{"compound": "gas-phase dissociative electron attachment e⁻ + SnMe3(NC4H8) → SnMe2(NC4H8) + CH3⁻", "system": "ligand: pyrrolidino", "method": "B2GP-PLYP-D3(BJ)//ωB97X-D3(BJ)", "remark": "not checked against measurements", "thermochemical onset at 0 K [eV]": 2.81}
{"compound": "pristine Cu(111)", "system": "reaction CoCp2 → C10H9Co* + H* (by C-H scission; CoCp2 = bis(cyclopentadienyl)cobalt) at a full inhibitor layer of aniline (bound by aniline → C6H6N* + ½ H2; 5.4 per nm²), 1.48 nm² supercell, gas pressure 10 Pa", "method": "transition-state theory on rev-vdW-DF2//r²SCAN+rVV10", "remark": "not checked against measurements; a structure isn't fully relaxed; a surface atom is drawn up, over an unknown barrier; from a constrained structure, not a true saddle; with estimated vibrations", "common logarithm of the forward reaction rate coefficient (per second, from the adsorbed state) at 250 °C": -14.7}
{"compound": "HfZrO4", "space_group": "P21", "system": "Au on Zr's site, an ordered alloy", "method": "DD-RSH-CAM", "maximum stable charge state, q_max [e]": 1, "lower limit of the stable charge states [e]": -3}
{"compound": "[Si(C2HO4)(OH)3(H2O)](aq) + C2H2O4 ⇌ [Si(C2O4)2(H2O)2](aq) + 2 H2O", "system": "ligand, in any protonation state: oxalate", "method": "DLPNO-CCSD(T)/CBS//B3LYP-D4 plus ωB97M-V/SMD solvation with no outer waters", "remark": "not checked against measurements, and ωB97M-V/SMD's mean absolute error on binding constants is 8.1 log units", "base-10 logarithm of the equilibrium constant at 25 °C": 1.7}
{"compound": "F interstitial in amorphous In-Zn-O (In:Zn = 1:5)", "system": "fluoride site in the -1 state, F bound to 3 Zn (2.06, 2.07, 2.08 Å), E_F at the CB edge, vs. ½F2", "method": "HSE06 (relaxed in HSE06)", "remark": "a learned potential made the glass; not checked against measurements; one site in one model", "energy of formation for charge state -1 [eV]": -3.31}
{"compound": "a-InGaZnO4 with OH coverage of 6.9 nm⁻²", "system": "surface O atom (bonded to H and In, and to Al of the adsorbate; donating an H bond to O; 0.1 Å above the adsorbate-free surface's top heavy atom) beside the adsorbed product of the step O-AlCl2* + H2O → O-AlCl(OH)* + HCl (earlier: AlCl3 monomer binds at O-H and loses Cl as HCl), coverage 0.86 × 10¹⁴ cm⁻²", "method": "r²SCAN on r²SCAN+rVV10 geometries", "remark": "one small patch, and a learned potential made the glass; the surface is metastable, as it has a lower form; the product may have lower forms", "Bader charge on O in the ground state [e]": -1.44, "final-state Bader charge of O, including the core-hole charge [e]": -0.86}
{"compound": "a-SiO2 surface at a coverage of 4.1 OH/nm²", "system": "band of the bend of OH bonded to Si (mixed with the Si-O stretch of OH bonded to Si; motion of the slab's own bonds; the lower in wavenumber of 2 such; one mode per cell) at the reacting site before the step O-H* + SiH2I2 → O-SiH2I* + HI, 1.5 nm² supercell", "method": "rev-vdW-DF2", "remark": "not checked against measurements; one small patch, and a learned potential made the glass; less sure, as it couples to atoms that were held", "IR intensity per cell with the field normal to the surface [km/mol]": 20}
{"compound": "Si(110)-H surface", "system": "reaction H* + H* → H2(g) (recombinative desorption) at two bonded surface atoms (Si-H and Si-H), surface cell area 1.25 nm²", "method": "transition-state theory on HSE06-D3(BJ)//r²SCAN+rVV10 with a ωB97M-V cluster correction", "remark": "r2SCAN+rVV10 missed its lab check on barriers", "log10 k (k in s⁻¹) at 400 °C": -8.8, "log10 k (k in s⁻¹) at 600 °C": -3.6, "log10 k (k in s⁻¹) at 800 °C": -0.4, "log10 k (k in s⁻¹) at 1000 °C": 1.8}
{"compound": "monoclinic HfO2", "system": "vacancy on the Hf sublattice (VHf), M_tot = 0 μ_B at q = -2, M_tot = 1 μ_B at q = -3, metastable state at q = -2", "method": "DD-r²SCAN", "remark": "one charge is never the lowest (negative U); a lower electronic state was found; one vibration describes it poorly; such barriers missed their lab check, and real ones can be far lower", "classical barrier for electron capture at charge state -2 (configuration-coordinate diagram) [eV]": 0.00, "activation barrier for capture of an electron at charge -2, Marcus model [eV]": 0.08}
{"compound": "CaF2 (111)", "system": "top Ca atom (originally bonded to 7 F) carrying 1 hfac (the surface has 1 F fewer), surface unit cell of 1.52 nm²", "method": "r²SCAN+rVV10", "Bader net atomic charge (NAC) of Ca [e]": 1.69, "Σq_Bader over the ligands [e]": -0.89, "Ca atom outward displacement [Å]": -0.01, "smallest bond length linking the calcium atom to the surface [Å]": 2.29, "residual coordination number of the Ca atom to the surface": 6}
{"compound": "β-Si3N4", "space_group": "P63/m", "system": "B on Si's site next to C on N's site, charge +1, spin 1/2, on the N site with 3 Si at a mean 1.73 Å, about C1 symmetry, nucleus: C with 1 N at 1.54 Å and 2 Si at 1.88 Å, part of the defect and with the most spin", "method": "r²SCAN on HSE06 geometries", "remark": "in a test radical the isotropic part was over 25% off the all-electron value", "¹³C Fermi contact term a [MHz]": 199, "¹³C anisotropic hyperfine parameter b (A∥ = a + 2b) [MHz]": 73.2}
{"compound": "N2H4 adsorbed on Ru(10-15)", "method": "detailed balance with unit sticking on optB88-vdW//rev-vdW-DF2", "remark": "the same calculation in rev-vdW-DF2 missed its lab check on binding energies", "log10(k_d/s⁻¹) for desorption at 200 °C": -3.6, "log10(k_d/s⁻¹) for desorption at 300 °C": -0.1, "log10(k_d/s⁻¹) for desorption at 400 °C": 2.4}